Within ωB97M-V//r2SCAN+rVV10, the reaction O-H* + Zr(NMe2)4 → O-Zr(NMe2)3* + HNMe2 (Zr(NMe2)4 = tetrakis(dimethylamido)zirconium) at a full inhibitor layer of acetic acid (bound by AcOH + OH* → C2H3O2* + H2O; 3.4 per nm²) on non-crystalline SiO2 with 4.1 surface OH groups per square nanometer (1.45 nm² cell) (remark: not checked against measurements; from a constrained structure, not a true saddle; one patch of a glass that a learned potential made; the slab has a lower form) is found to have a saddle-point energy relative to the isolated reactants of -0.06 eV and an activation barrier from the adsorbed state of 1.12 eV.

The reaction Ti(NMe2)4 → C8H23N4Ti* + H* (by C-H scission; Ti(NMe2)4 = tetrakis(dimethylamido)titanium) at a full inhibitor layer of butanethiol (bound by BuSH → C4H9S* + ½ H2; 5.7 per nm²) on Ru (0001), bare (1.57 nm² cell) was studied in r2SCAN+rVV10 (remark: not checked against measurements; a surface atom is drawn up, over an unknown barrier; from a constrained structure, not a true saddle), where its saddle-point energy relative to the isolated reactants equals 4.58 eV, its activation barrier from the adsorbed state equals 5.20 eV and its ΔETS = ETS(with inhibitor) − ETS(without inhibitor), best site on each surface equals 7.92 eV.

The reaction [CHO2]* + MoCl5 → Cl* + [CHO2]MoCl4* at a full inhibitor layer of HCOOH (bound by HCOOH + OH* → CHO2* + H2O; 4.5 per nm²), less one molecule per cell, on amorphous Al2O3 with 7.2 OH per nm² (1.11 nm² cell) was studied in HSE06-D3(BJ)//r2SCAN+rVV10 (remark: not checked against measurements; one patch of a glass that a learned potential made; the slab has a lower form), where its saddle-point energy relative to the isolated reactants equals -0.03 eV and its activation barrier from the adsorbed state equals 1.56 eV.

The reaction [C2H3O2]* + RuCp2 → C5H5* + [C2H3O2]Ru(C5H5) (RuCp2 = bis(cyclopentadienyl)ruthenium) at a full inhibitor layer of acetic acid (bound by AcOH + NH2* → C2H3O2* + NH3; 4.3 per nm²), less one molecule per cell, on amorphous Si3N4 with 4.3 NH2 and 4.3 NH per nm² (1.16 nm² cell) was studied in r2SCAN+rVV10 (remark: not checked against measurements; from a constrained structure, not a true saddle; its edge-sharing tetrahedra may be unusually reactive; one patch of a glass that a learned potential made; the slab has a lower form), where its saddle-point energy relative to the isolated reactants equals 4.04 eV and its activation barrier from the adsorbed state equals 4.89 eV.

Within r2SCAN+rVV10, the reaction C4H9* + NH3 → C4H10 + NH2* at a full inhibitor layer of butanethiol (bound by BuSH → C4H9* + S* + ½ H2; 2.7 per nm²) on W (110), bare (1.48 nm² cell) (remark: this method missed its lab check on layers' densities and losses) is found to have a saddle-point energy relative to the isolated reactants of 0.73 eV, a reaction energy before product desorption, relative to the separated reactants of -1.14 eV, a reaction energy between isolated reactants and isolated products of -0.63 eV and a desorption energy of the gaseous by-product of 0.51 eV.